Within PBEsol, copper tin antimonide (CuSn2Sb) (R-3m, #166) (in the AuSn2Sb lattice) is found to have a ρ0λ along c of 7.726 10⁻¹⁶ Ω m². B2NNi2Sr (I4/mmm, #139) (in the SrRh2B2N lattice) was studied in PBEsol, where its ρ0λ along c equals 15.70 10⁻¹⁶ Ω m². Within PBEsol, ordered W0.5Mo0.5Pt (P4/mmm, #123) (in the WMoRh2 lattice) (remark: doubtful) is found to have a ρ0λ along c of 7.967 10⁻¹⁶ Ω m². potassium platinum phosphide (KPt2P2) (I4/mmm, #139) was studied in PBEsol, where its ρ0λ along c equals 280.8 10⁻¹⁶ Ω m². Within r2SCAN, intermetallic RhCu (P4mm, #99) (in the PtCu lattice) is found to have a ρ0λ along c of 11.65 10⁻¹⁶ Ω m². Within PBEsol, intermetallic La2PtAu (P4/mmm, #123) is found to have a ρ0λ along c of 10.24 10⁻¹⁶ Ω m², a Poisson's ratio (Hill) of 0.402, an aggregate compressional wave velocity VP of 3.099 km s⁻¹, a polycrystalline transverse sound velocity of 1.254 km s⁻¹ and a Debye temperature from elastic constants of 145.5 K. LaMgZn2Al2 (P-3m1) was studied in r2SCAN, where its ρ0λ along c equals 15.59 10⁻¹⁶ Ω m². intermetallic Mg3PtZn2 (P4/mmm, #123) (in the Mg3PtAu2 lattice) was studied in PBEsol, where its ρ0λ along c equals 10.44 10⁻¹⁶ Ω m². Within r2SCAN, intermetallic TiAuZn (P-3m1, #164) (in the TiRhZn lattice) is found to have a ρ0λ along c of 7.525 10⁻¹⁶ Ω m². Within r2SCAN, SrAuSn (P63/mmc) is found to have a ρ0λ along c of 10.46 10⁻¹⁶ Ω m². CaGeN (P4/nmm, #129) was studied in PBEsol (remark: doubtful), where its ρ0λ along c equals 105.1 10⁻¹⁶ Ω m². intermetallic Hf4MoPd (P4/mmm, #123) (in the Ti4MoPd lattice) was studied in r2SCAN, where its ρ0λ along c equals 12.58 10⁻¹⁶ Ω m². Within r2SCAN, barium iridium rhodium carbide (BaIrRhC2) (I-4m2, #119) (remark: doubtful) is found to have a ρ0λ along c of 26.21 10⁻¹⁶ Ω m². magnesium scandium zirconium nitride (MgScZr2N) (P4/mmm, #123) (in the MgScTi2N lattice) was studied in PBEsol, where its ρ0λ along c equals 10.87 10⁻¹⁶ Ω m². Within PBEsol, PdRh2Ga3 (P4/mmm) is found to have a ρ0λ along c of 10.77 10⁻¹⁶ Ω m². SrMg2CuGa (I4mm) (on the lattice of SrMg2AuGa) was studied in PBEsol, where its ρ0λ along c equals 11.52 10⁻¹⁶ Ω m². Within r2SCAN, Co2GeSi2 (P-3m1, #164) (in the Co2Ga2Ge lattice) is found to have a ρ0λ along c of 39.49 10⁻¹⁶ Ω m². Within r2SCAN, SrCuSn (P63/mmc) (on the lattice of SrCuGe) (remark: doubtful: two programs disagree under PBEsol) is found to have a ρ0λ along c of 102.7 10⁻¹⁶ Ω m². Within PBEsol, intermetallic PdAuAgSn2 (P3m1, #156) is found to have a ρ0λ along c of 20.48 10⁻¹⁶ Ω m². hafnium palladium hydride (Hf2PdH2) (I4/mmm, #139) was studied in r2SCAN, where its ρ0λ along c equals 9.103 10⁻¹⁶ Ω m². Within r2SCAN, intermetallic BaPd3Au2 (P6/mmm, #191) is found to have a ρ0λ along c of 15.17 10⁻¹⁶ Ω m². ruthenium gallium germanide (Ru2Ga2Ge) (P-3m1, #164) was studied in r2SCAN, where its ρ0λ along c equals 14.17 10⁻¹⁶ Ω m². Within PBEsol, silver indium sulfide (P3m1, #156) (in the AgInSe2 lattice) is found to have a ρ0λ along c of 354.0 10⁻¹⁶ Ω m². palladium aluminum silicide (PdAl4Si) (R-3m, #166) was studied in PBEsol, where its ρ0λ along c equals 25.12 10⁻¹⁶ Ω m².